Computed values

| compound | space group | theory | remark | intrinsic carrier concentration n_i at T = 300 K [cm⁻³] | intrinsic carrier concentration n_i at T = 600 K [cm⁻³] | intrinsic carrier concentration n_i at T = 900 K [cm⁻³] |
|---|---|---|---|---|---|---|
| tetragonal HgZnSe2 | #115 | r2SCAN+SOC | The undoped crystal's own electrons and holes change the coefficient by 10 μV/K or more up to 10¹⁸ per cm³ at 600 K and up to 10¹⁹ at 900 K, and the second set's often at heavier doping and lower temperature too. Those values, of which some even have their sign reversed, hang on the gap, and on giving electrons and holes the same relaxation time. r2SCAN usually makes a gap too narrow. HSE06 gives these bands a gap of 0.79 eV | 3.6e+15 | 2.9e+17 | 1.8e+18 |